DFT results

formula, space group, case, theory, result
CuCoMn₂Se₄, "I4̄, tetragonal", transition: Curie, "r2SCAN linear response, mean field", MFA Curie temperature from linear-response Jij 667 K
Mn₆Fe₃Se₁₀, "C222, orthorhombic", transition: Curie, "r2SCAN linear response, mean field", MFA Curie temperature from linear-response Jij 678 K
inverse Heusler Fe₂CoSi, -, transition: Curie, "PBE linear response, mean field", MFA Curie temperature from linear-response Jij 1379 K
Li4Cr3MoO8, R-3m, transition: Curie, r2SCAN linear response, MFA Curie temperature from linear-response Jij 616 K; energy width of the spin-wave dispersion from a linear-response (LR) calculation 223 meV; linear-response spin-wave stiffness constant 151 meV Å²
BaLaMn₂O₆, "Fm3̄m, cubic", transition: Curie, "PBE+U linear response, mean field", MFA Curie temperature from linear-response Jij 641 K
Ba₂CrRuO₆, "P6₃mc, hexagonal", transition: Curie, "r2SCAN linear response, mean field", MFA Curie temperature from linear-response Jij 960 K
Ca3Co3Fe2O12, Ia-3d, transition: Curie, r2SCAN+U linear response, MFA Curie temperature from linear-response Jij 1220 K; Weiss temperature from linear-response exchange parameters -1357 K
Ba₆Fe₃Ge₅Te₅, "R3̄m, rhombohedral", transition: Curie, "PBE linear response, mean field", MFA Curie temperature from linear-response Jij 1097 K
Fe₇As, "Im3̄m, cubic", transition: Curie, "r2SCAN linear response, mean field", MFA Curie temperature from linear-response Jij 2461 K
CoOsTaO₆, "P4₂nm, tetragonal", transition: Curie, "r2SCAN linear response, mean field", MFA Curie temperature from linear-response Jij 475 K
Fe3Si, Fm-3m, transition: Curie, "PBE linear response, mean field", MFA Curie temperature from linear-response Jij 1042 K
Mn₂Se₂S, "C2/m, monoclinic", transition: Curie, "r2SCAN linear response, mean field", MFA Curie temperature from linear-response Jij 610 K